Simulation summary

| Crystal | Case | Method | Remark | Stable charge state at the VBM of amorphous InGaZnO₄ [e] | Stable charge q with the Fermi energy at the amorphous InGaZnO₄ conduction-band edge [e] |
|---|---|---|---|---|---|
| defect complex of an oxygen vacancy and an added nitrogen atom near the a-Al₂O₃/a-InGaZnO₄ heterointerface | 0.7 Å deep in a-InGaZnO₄, measured from interface 2 | HISS | one site in one model; shallow levels aren't counted; includes a wider rearrangement of the stack | 3 | -1 |